Task: estimate the DFT (PBE) result for SiC2 (P-3m1) (remark: doubtful: it includes the strain energy of another functional's geometry).
Answer: energy of formation 0.38 eV/atom

Q: What does PET-OMat-S (machine-learned potential) give for ZrTaC2 (P4/mmm)?
A: The energy of formation is -0.80 eV/atom.

Task: estimate the SevenNet-l3i5 (machine-learned potential) result for cubic ZrN.
Answer: energy of formation -1.72 eV/atom
In the lab, ZrN (Fm-3m) shows a formation enthalpy of -87 kcal/mol, or -1.89 eV/atom (298 K).

Task: estimate the DFT (r2SCAN) result for SnGe2Si9 (P31m).
Answer: energy of formation 0.06 eV/atom

Task: estimate the DFT (r2SCAN) result for TlGaTeSe (Ima2).
Answer: energy of formation -0.56 eV/atom

Q: What does DFT (PBEsol) give for TaTiHf4Nb2Si8 (Cmmm)?
A: The energy of formation is -0.48 eV/atom.

Q: What does PET-MAD-S 1.6 (machine-learned potential) give for NaScAg2As2 (P-62m)?
A: The energy of formation is -0.63 eV/atom.

Q: What does DFT (r2SCAN) give for MgSe2O5 (Pbcn) (remark: doubtful: it includes the strain energy of another functional's geometry)?
A: The energy of formation is -1.45 eV/atom.

Q: What does MS2 give for 3R-MoSSe (remark: doubtful: it includes the strain energy of another functional's geometry)?
A: The energy of formation is -0.78 eV/atom.

Task: estimate the PBE+D3(BJ) result for MoSeTe (C2/m).
Answer: energy of formation -0.46 eV/atom

Task: estimate the DFT (r2SCAN) result for Cd2ZnTe3 (Pm).
Answer: energy of formation -0.55 eV/atom

Task: estimate the SevenNet-l3i5 (machine-learned potential) result for Sr3Ca5 (I4/mmm).
Answer: energy of formation 0.02 eV/atom

Task: estimate the r2SCAN+rVV10 result for BaPbTi2O6 (Imm2).
Answer: energy of formation -3.05 eV/atom

Q: What does r2SCAN+rVV10 give for Y2CaSe4 (Fd-3m) (remark: doubtful: it includes the strain energy of another functional's geometry)?
A: The energy of formation is -2.18 eV/atom.

Q: What does DFT (PBEsol) give for Ni3AgZn4 (Cmmm)?
A: The energy of formation is -0.20 eV/atom.

Q: What does MACE-MPA-0+D3(BJ) (machine-learned potential) give for InAl3O6 (R3)?
A: The energy of formation is -2.84 eV/atom.

Task: estimate the PET-MAD-S 1.6+D3(BJ) (machine-learned potential) result for chalcopyrite CuAlSe2.
Answer: energy of formation -0.73 eV/atom

Q: What does DFT (LDA) give for Rb2NaAgTi2O6 (C2) (remark: doubtful: it includes the strain energy of another functional's geometry)?
A: The energy of formation is -2.44 eV/atom.

Task: estimate the DFT (PBE) result for Au2PbP2 (Cmcm) (remark: doubtful: it includes the strain energy of another functional's geometry).
Answer: energy of formation -0.15 eV/atom

Task: estimate the SevenNet-l3i5 (machine-learned potential) result for Ti7CN6 (R-3m).
Answer: energy of formation -1.67 eV/atom

Task: estimate the optB86b-vdW result for Ta2O5 (Pmmn) (remark: doubtful: it includes the strain energy of another functional's geometry).
Answer: energy of formation -3.01 eV/atom
In experiments on Ta2O5 (phase not stated), the formation enthalpy is -2091.6 kJ/mol (298 K).

Task: estimate the DFT (PBE) result for SnSi3SSe7 (P1).
Answer: energy of formation -0.42 eV/atom

Q: What does DFT (PBE) give for BaSrZr2O6 (Cmmm)?
A: The energy of formation is -3.27 eV/atom.

Q: What does optB86b-vdW give for Mg2ZnCdCl8 (P-1) (remark: doubtful: it includes the strain energy of another functional's geometry)?
A: The energy of formation is -1.67 eV/atom.

Task: estimate the DFT (PBE) result for AlGa3N4 (P3m1) (remark: doubtful: it includes the strain energy of another functional's geometry).
Answer: energy of formation -0.68 eV/atom

Task: estimate the SevenNet-l3i5 (machine-learned potential) result for beta-BeO.
Answer: energy of formation -2.74 eV/atom
In the lab, BeO (P63mc) shows a formation enthalpy of -609.4 kJ/mol (298 K).

Q: What does MACE-MPA-0 (machine-learned potential) give for Mg3ZnO4 (P4/mmm)?
A: The energy of formation is -2.48 eV/atom.

Q: What does revPBE give for LaSn2 (Cmmm) (remark: doubtful: it includes the strain energy of another functional's geometry)?
A: The energy of formation is -0.58 eV/atom.

Q: What does PET-OMat-S (machine-learned potential) give for Ca2Au2Pb (P4/mbm) (remark: doubtful: it relaxed to a cell whose proportions differ from the given one's by over 8%)?
A: The energy of formation is -0.73 eV/atom.

Task: estimate the DFT (LDA) result for Al2In2Sb3N (Cmm2).
Answer: energy of formation -0.09 eV/atom

Task: estimate the DFT (PBEsol) result for SnPbZrTiO6 (Pmm2).
Answer: energy of formation -2.44 eV/atom

Task: estimate the DFT (LDA) result for HfSSe (P3m1).
Answer: energy of formation -1.52 eV/atom